{"compound": "Al2Pt9V", "space_group": "P4/mmm", "method": "r2SCAN", "atomic volume [Å3/atom]": 14.7}